| Formula | Symmetry | Case | Theory | Remark | Result |
|---|---|---|---|---|---|
| Sn4GeS4Se | No. 8 | - | DFT-r2SCAN | - | theoretical gap between the highest occupied and lowest unoccupied levels 0.180 eV |
| Ti3InN | R-3m | Ag substituting for Ti, 1 in 21 | DFT-PBEsol | - | theoretical gap between the highest occupied and lowest unoccupied levels 0.000 eV |
| AlIn5P4Sb2 | No. 156 | - | TM | - | theoretical gap between the highest occupied and lowest unoccupied levels 0.000 eV |
| AlGa5As2Sb4 | No. 25 | neutral point defect As_Ga (site 1 of 5), 24-atom supercell | GAM | - | theoretical gap between the highest occupied and lowest unoccupied levels 0.000 eV |
| Ti4AlN3 | P63/mmc | In substituting for Al, 25% In | DFT-HSE06 | - | theoretical gap between the highest occupied and lowest unoccupied levels 0.000 eV |
| NaAuO2 (sodium aurate) | No. 63 | neutral point defect V_Au, 48-atom supercell | DSH | - | theoretical gap between the highest occupied and lowest unoccupied levels 1.438 eV; total magnetic moment per cell 3 μB; highest spin moment of any atom 0.813 μB |
| Al3Ga3Sc2N8 | No. 6 | neutral point defect V_N (next to 1 Al and 3 Sc), 32-atom supercell | DFT-HSE06 | - | theoretical gap between the highest occupied and lowest unoccupied levels 1.006 eV; total magnetic moment per cell 1 μB; highest spin moment of any atom 0.175 μB |
| AlGaAsSb | No. 156 | - | r2SCAN+rVV10 | - | theoretical gap between the highest occupied and lowest unoccupied levels 0.075 eV |
| SnGe7SeTe7 | No. 1 | - | DFT-PBEsol | - | theoretical gap between the highest occupied and lowest unoccupied levels 0.018 eV |
| AgAlO2 | Pna21 | Ta substituting for Al, 1 in 8 | HISS | - | theoretical gap between the highest occupied and lowest unoccupied levels 1.817 eV |
| Al3Ga3P4As2 | No. 156 | neutral point defect V_P (site 1 of 4), 48-atom supercell | DD-RSH-CAM | - | theoretical gap between the highest occupied and lowest unoccupied levels 0.000 eV |
| Mo4S4Se3Te | Cm | neutral Se vacancy (site 1 of 3), 24-atom cell | PBEsol0 | doubtful: the run may have ended in a false, metastable or unconverged electronic or spin state | theoretical gap between the highest occupied and lowest unoccupied levels 0.000 eV; total magnetic moment per cell 0.500 μB; highest spin moment of any atom 0.366 μB |
| WCl3Br | No. 71 | - | B3PW91 | - | theoretical gap between the highest occupied and lowest unoccupied levels 1.480 eV |
| Ga2In5PSb6 | No. 8 | neutral point defect Ga_In (site 1 of 5), 42-atom supercell | DFT-PBEsol | - | theoretical gap between the highest occupied and lowest unoccupied levels 0.000 eV |
| Cd3SeTe2 | No. 8 | point defect Bi_Te (site 3 of 4), site fraction 1/12 | DFT (LDA) | - | theoretical gap between the highest occupied and lowest unoccupied levels 0.000 eV |
| CaScAuSe3 | P21/m | K substituting for Ca, 1 in 4 | DFT-HSE06 | - | theoretical gap between the highest occupied and lowest unoccupied levels 0.000 eV |
| ordered Sn0.2Ge0.6Si0.2 | No. 8 | point defect In_Ge (site 1 of 6), site fraction 1/18 | vdW-DF3-opt2 | - | theoretical gap between the highest occupied and lowest unoccupied levels 0.000 eV |
| Al5P2As2Sb | Cm | Sn substituting for Al (next to 1 As and 3 P), 1 in 15 | HSEsol | - | theoretical gap between the highest occupied and lowest unoccupied levels 0.000 eV; highest spin moment of any atom 0.161 μB |
| NiCoMg6O8 | No. 123 | neutral point defect V_O (next to 5 Mg and 1 Ni), 32-atom supercell | DFT-r2SCAN | doubtful: the moment doesn't fit the electron count, so bands are partly filled on this k-mesh | theoretical gap between the highest occupied and lowest unoccupied levels 0.000 eV |
| PdRb2F2Cl2 | No. 25 | - | DD-r2SCANH | - | theoretical gap between the highest occupied and lowest unoccupied levels 6.009 eV |
| Al2Ga2In3As7 | No. 1 | neutral point defect Ga_i, 28-atom supercell | DFT (LDA) | - | theoretical gap between the highest occupied and lowest unoccupied levels 0.000 eV |
| Ga6PAs5 | Pm | Bi substituting for As (site 3 of 5), 1 in 10 | PBEsol+D3 | - | theoretical gap between the highest occupied and lowest unoccupied levels 0.155 eV |
| TaNb5AsP5 | P1 | Pb substituting for As, 1 in 4 | DFT-HSE06 | - | theoretical gap between the highest occupied and lowest unoccupied levels 0.000 eV |
| Ga4BAs3Sb2 | R3m | - | DFT-r2SCAN | - | theoretical gap between the highest occupied and lowest unoccupied levels 0.000 eV |
| Ba2GeNAs | No. 11 | neutral point defect V_As, 40-atom supercell | rev-vdW-DF2 | - | theoretical gap between the highest occupied and lowest unoccupied levels 0.000 eV |
| Ag3AsS4 (silver thioarsenate) | No. 31 | point defect Ge_Ag (site 1 of 2), site fraction 1/12 | DFT-PBEsol | - | theoretical gap between the highest occupied and lowest unoccupied levels 0.000 eV |
| PbAgCsF6 | No. 149 | - | DD-r2SCANH | - | theoretical gap between the highest occupied and lowest unoccupied levels 6.228 eV |
| SnZn2SiN4 | No. 82 | neutral point defect V_Sn, 40-atom supercell | optB86b-vdW | - | theoretical gap between the highest occupied and lowest unoccupied levels 0.295 eV |
| Sn3ZnMgO8 | No. 8 | neutral point defect V_Sn (site 1 of 2), 26-atom supercell | DFT-PBEsol | - | theoretical gap between the highest occupied and lowest unoccupied levels 0.000 eV |
| NaAgGa2S4 | I-4 | neutral S-on-Ag antisite, 32-atom cell | HSE12 | - | theoretical gap between the highest occupied and lowest unoccupied levels 1.929 eV; total magnetic moment per cell 1 μB; highest spin moment of any atom 0.429 μB |
| monoclinic InVO4 | C2/m | Nb substituting for In (site 1 of 2), 12.5% Nb | DFT-r2SCAN | - | theoretical gap between the highest occupied and lowest unoccupied levels 0.558 eV |
| Sn2SSe2Te | No. 12 | point defect Cl_Te, site fraction 1/4 | DFT-PBEsol | - | theoretical gap between the highest occupied and lowest unoccupied levels 0.000 eV |